Gd-doped polar orthorhombic HfO<sub>2</sub> (Pca2₁) with Gd on 6.25% of cation sites and charge-compensating vacancies on 1.56% of O sites, (001) film at 0% biaxial strain, one quasi-random Hf30Gd2O63 cell by r2SCAN+rVV10 (remark: not checked against measurements) => a-axis lattice constant 5.251 Å, cell length b 5.036 Å, lattice parameter c 5.077 Å